First-principles data

Mg3CuCl8, atomically thin sheet by DFT (PBEsol) → near-Fermi-level density of states (DOS, window half-width ≈ 0.2 eV) 0.372 states/eV per atom, spin polarisation near the Fermi level -98.14 %, largest local spin magnetic moment μ_spin 0.497 Bohr magnetons
BaNiSnTe4 in I-4, -0.75% biaxial strain in the (001) plane by vdW-DF → near-Fermi-level density of states (DOS, window half-width ≈ 0.2 eV) 0.455 states/eV per atom
body-centered tetragonal Sn in #139, ε_biax = +1.2% in the (110) plane by r2SCAN meta-GGA → near-Fermi-level density of states (DOS, window half-width ≈ 0.2 eV) 0.501 states/eV per atom, average electron speed at the Fermi level 16.06 10⁵ m/s, mean biaxial stress (tension positive) 0.605 GPa
Ta2NbMoP4 in #6 by r2SCAN meta-GGA → near-Fermi-level density of states (DOS, window half-width ≈ 0.2 eV) 0.300 states/eV per atom
HfTi3N2 in #38, +1% (010) biaxial strain, out-of-plane dimension fixed by DFT (PBEsol) → near-Fermi-level density of states (DOS, window half-width ≈ 0.2 eV) 0.490 states/eV per atom, energy relative to the unstrained structure 4.191 meV/atom, mean biaxial stress (tension positive) 5.234 GPa
Ni2Ge in #194 by PW91 → near-Fermi-level density of states (DOS, window half-width ≈ 0.2 eV) 0.645 states/eV per atom
NbWCN in #156 by DFT (PBE) → near-Fermi-level density of states (DOS, window half-width ≈ 0.2 eV) 0.258 states/eV per atom, average electron speed at the Fermi level 3.819 10⁵ m/s, ħω_p (directional average) 3.672 eV, basal-plane Drude plasma energy ħω_p 3.820 eV, c-axis Drude plasma frequency 3.357 eV, (ρλ)_avg over directions 21.29 10⁻¹⁶ Ω m²
Nb2TiRe in P2/m, +1.2% biaxial strain in the (001) plane by DFT (PBEsol) → near-Fermi-level density of states (DOS, window half-width ≈ 0.2 eV) 1.007 states/eV per atom, energy relative to the unstrained structure 4.416 meV/atom, mean biaxial stress (tension positive) 3.728 GPa
HfSi2 in #71 by WC → near-Fermi-level density of states (DOS, window half-width ≈ 0.2 eV) 0.559 states/eV per atom, average electron speed at the Fermi level 5.811 10⁵ m/s
CuAl in #221 by DFT (PBE) → near-Fermi-level density of states (DOS, window half-width ≈ 0.2 eV) 0.341 states/eV per atom, average electron speed at the Fermi level 8.931 10⁵ m/s, C11 104.8 GPa, C12 119.3 GPa, C44 42.47 GPa
Ru2NF2Cl in Pmmm by DFT (PBE) → near-Fermi-level density of states (DOS, window half-width ≈ 0.2 eV) 0.478 states/eV per atom
1T-TiTe2 in P-3m1, +2.4% uniaxial strain along [1-100] by revPBE → near-Fermi-level density of states (DOS, window half-width ≈ 0.2 eV) 0.470 states/eV per atom, average electron speed at the Fermi level 4.407 10⁵ m/s